crystal; symmetry; measured; theory; remark; result
UZr3C4; Pm-3m; -; r2SCAN; the magnetic order is undecided; total magnetic moment per atom 0.0 μ_B/atom
CaYS2; No. 141; -; r2SCAN; -; formation energy per atom -2.3 eV/atom
zinc dibromide (ZnBr2); No. 166; ZnBr2 (orthorhombic): density 4.22 g/cm³ (295 K); r²SCAN+D4; -; "density 4.91 g/cm^3; energy relative to the most stable decomposition products 54 meV atom⁻¹"
Ba3FeN3; No. 176; -; r²SCAN+rVV10; -; formation energy per atom -0.8 eV/atom
GeAsP; No. 36; -; r²SCAN+rVV10; -; "density 4.14 g/cm^3; energy relative to the most stable decomposition products 3 meV atom⁻¹; E_coh 3.59 eV/atom"
6R-PbI2; R-3m; PbI2 (P-3m1): refractive index 2.7; r²SCAN, of the electrons alone; -; "double refraction 0.309; real part of the refractive index 2.346"
LaBiNb2O8; P2; -; r2SCAN; without LO-TO splitting; ω_max(Γ) 763 1/cm
CaZrPt2As2; P63/mmc; -; r2SCAN; -; total magnetic moment per atom 0.0 μ_B/atom
RbNaBeI4; No. 62; -; r2SCAN; -; "density 3.61 g/cm^3; energy relative to the most stable decomposition products 17 meV atom⁻¹; E_coh 2.72 eV/atom"
Na11Te4F3; No. 107; -; r2SCAN; -; formation energy per atom -1.7 eV/atom
TlGaF4; No. 15; -; HSE06; -; "ion-clamped dielectric constant 2.68; lowest optical phonon frequency ω_opt(Γ) 2 1/cm; maximum zone-center phonon frequency with LO-TO splitting 614 1/cm"
NaCa2N; No. 194; -; r2SCAN; -; "phonon-limited resistivity along the most conductive direction at room temperature 5.18 micro-ohm cm; resistivity anisotropy ρ_max/ρ_min 33.15; phonon contribution to the resistivity at 77 K (Ziman formula, r2SCAN meta-GGA) 1.09 micro-ohm cm; phonon-limited (1/ρ)(dρ/dT) at room temperature from r2SCAN 0.38 % per K; Drude relaxation time at room temperature (r2SCAN) 46.8 fs; r2SCAN plasma frequency 3.70 eV"
In2SeS; No. 15; -; r²SCAN+rVV10; -; volume per atom 24 Å³/atom
Cs2SiTe3; C2/m; -; r²SCAN+rVV10 with independent particles and r²SCAN+rVV10's gap; -; "high-frequency dielectric constant ε∞ in the independent-particle approximation 5.28; polarization anisotropy of the absorption onset 0.23 eV"
HoCuSnCl6; No. 146; -; r²SCANh; 4f levels left out; calculated band gap Eg 3.6 eV
NaLiF2; No. 156; -; r²SCAN+rVV10; -; "density 2.49 g/cm^3; energy relative to the most stable decomposition products 101 meV atom⁻¹; E_coh 4.12 eV/atom"
Pd3AuTl2Se; I4/mmm; -; r2SCAN; -; "r2SCAN plasma frequency 2.33 eV; r2SCAN resistivity of a square wire of width 8 nm at room temperature 76.9 micro-ohm cm; phonon contribution to the resistivity at 77 K (Ziman formula, r2SCAN meta-GGA) 17.10 micro-ohm cm; phonon-limited (1/ρ)(dρ/dT) at room temperature from r2SCAN 0.345 % per K; Drude relaxation time at room temperature (r2SCAN) 10.8 fs; resistivity anisotropy ρ_max/ρ_min 11.44"
CaNiGaGe; No. 63; -; r2SCAN; -; "average 700–1350 nm optical absorption per particle volume for a small spherical nanoparticle in water 7.7 μm² per μm³; average 400–700 nm optical absorption per particle volume for a small spherical nanoparticle in water 21.5 μm² per μm³"
LiMgHfH5; No. 156; -; PBEsol; -; electron-phonon resistivity at 300 K 20 micro-ohm cm
Ge3Ir2Te3; No. 148; -; r²SCAN+rVV10; -; me* 0.36 m_e
BaI2Cl4; No. 139; -; r2SCAN; -; volume per atom 38 Å³/atom
sodium aluminum bromide (NaAlBr4); No. 63; -; r2SCAN; -; ion-clamped dielectric constant 2.73
Li2La2Ge3; No. 63; -; r²SCAN+rVV10; -; calculated band gap Eg 0.0 eV
SrMg3O4; No. 121; -; HSE06; -; total magnetic moment per atom 0.0 μ_B/atom
trimagnesium diphosphide (Mg3P2); No. 164; -; r2SCAN; -; total magnetic moment per atom 0.0 μ_B/atom
NaCu3S8; No. 148; -; r2SCAN; -; "lowest principal plasma energy 2.84 eV; flat-surface solar absorptance 53 %; −ε′/ε″ (633 nm) 0.07; reflectivity at 633 nm 22 %; visible light transmittance of a film 10 nm thick 86 %; reflectance contrast between polarisations at 633 nm 26 points"
La2Pt; Pnma; -; PBEsol; -; total magnetic moment per atom 0.0 μ_B/atom
Lu2Pd2Sn; P4/mbm; -; r2SCAN; -; "density 10.91 g/cm^3; energy relative to the most stable decomposition products -8 meV atom⁻¹; E_coh 4.96 eV/atom; electronic density of states at the Fermi level N(EF) 0.486 per eV per atom"
YPt2Si2; No. 129; -; r2SCAN; -; volume per atom 17 Å³/atom
lead sulphide (PbS); No. 194; PbS (phase not stated): band gap 0.41 eV (bulk crystal); r2SCAN; -; calculated band gap Eg 0.3 eV
NaMn2AuP2; No. 107; -; HSE06; -; calculated band gap Eg 0.9 eV
Li2CuAs; No. 216; -; r²SCAN+rVV10; -; ε(0) 22